DFT results

crystal; symmetry; system; method; mean outward shift of the defect site's first shell of neighbours [Å]; largest shift of a host atom [Å]
Si13C3; Pm; neutral Si vacancy (site 4 of 13), 32-atom cell; PBE; -0.368; 0.466
ordered Ta0.5Nb0.5SSe; P-6m2; neutral selenium vacancy defect, 24-atom cell; PBE+D3(BJ); 0.201; 0.385
C5Ti8; R-3m; neutral titanium vacancy defect (3-fold site), 26-atom cell; r2SCAN; 0.086; 0.086
wurtzite AlAs; P63mc; neutral As vacancy, 72-atom cell; PBEsol; -0.291; 0.520
LiRuSn4; I4/mcm; neutral lithium-on-tin antisite defect, 24-atom cell; PBE; -0.016; 0.217
Si4TaW; Cmmm; neutral tungsten vacancy defect, 36-atom cell; PBEsol; -0.059; 0.084
ordered SnS1.5Te0.5; P3m1; neutral tin-on-sulfur antisite defect (site 2 of 3), 24-atom cell; PBE+D3(BJ); -0.033; 0.311
filled skutterudite Fe4LaP12; -; neutral iron vacancy defect, 34-atom cell; PBEsol; 0.014; 0.027
Pd3Pt2Si8Ti3; Pm; neutral silicon vacancy defect (next to 3 Pd, 2 Pt, 5 Si and 3 Ti), 32-atom cell; PBEsol; -0.049; 0.316
GeSi5N8; Pm; neutral N vacancy (site 4 of 8), 28-atom cell; PBEsol; -0.082; 0.143
Pd2Si; Pnma; neutral palladium-on-silicon antisite defect, 24-atom cell; r2SCAN; 0.166; 0.644
Cu5Pt; Cmmm; neutral platinum vacancy defect, 36-atom cell; r2SCAN; -0.055; 0.073
LiAgCl2; R-3m; neutral Ag vacancy, 28-atom cell; PBEsol; 0.063; 0.135
FeNi; Fmmm; neutral nickel vacancy defect (next to 7 Fe and 5 Ni), 32-atom cell; PBEsol; -0.026; 0.079
CdNa2Pb; F-43m; neutral cadmium-on-lead antisite defect, 32-atom cell; r2SCAN; -0.073; 0.104
ordered Zr0.75Ti0.25O2; I-42m; neutral titanium-on-zirconium antisite defect (4-fold site), 24-atom cell; PBEsol; -0.177; 0.243
Al4GaIn7N12; P3m1; neutral gallium-on-indium antisite defect (site 1 of 3), 24-atom cell; PBEsol; -0.145; 0.184
AsBiLi2O6; R3; neutral lithium-on-arsenic antisite defect, 40-atom cell; PBE; 0.087; 0.374
ordered LiInSe0.5S1.5; C2; neutral selenium-on-sulfur antisite defect (site 2 of 2), 48-atom cell; r2SCAN; 0.091; 0.137
ordered In0.75Ga0.25P; Cm; neutral indium-on-gallium antisite defect, 32-atom cell; r2SCAN; 0.126; 0.147
InAlPSb; R3m; neutral Al-on-In antisite, 28-atom cell; LDA; -0.128; 0.130
rutile O2Sn; P4_2/mnm; neutral oxygen vacancy defect, 24-atom cell; PBE; -0.045; 0.076
ordered InTe0.25Se0.5S0.25; R3m; neutral sulfur-on-indium antisite defect (site 1 of 4), 32-atom cell; PBE+D3(BJ); 0.003; 0.701
ordered Hg0.8Zn0.2Te; Cm; neutral tellurium vacancy defect (site 1 of 5), 30-atom cell; PBEsol; -0.190; 2.374